First-principles data

## Cu2CoSe3 [P63/mmc]
HSE06+D3 results
calculated E_g: 0.00 eV

## Ti2VN3 [Immm]
r2SCAN meta-GGA results
calculated E_g: 0.00 eV